First-principles data

[r2SCAN meta-GGA] Re at the Σ7 symmetric tilt grain boundary with [0001] tilt axis and (21-30) boundary plane in hcp Ru, areal solute density 1/0.61 nm⁻² (remark: this method missed its lab check): segregation energy at the most stable site, relative to a substitutional site in bulk Ru (negative = favorable segregation) = -0.15 eV